Computed values

RPBE-D3//r2SCAN+rVV10 predicts that dicobalt hexacarbonyl tert-butylacetylene adsorbed on a free monolayer of MoS2, with one top S in 16 missing (coverage 0.72 per nm², intact) (remark: not checked against measurements) has an adsorbate binding energy Eb (more negative = stronger binding) of -0.95 eV.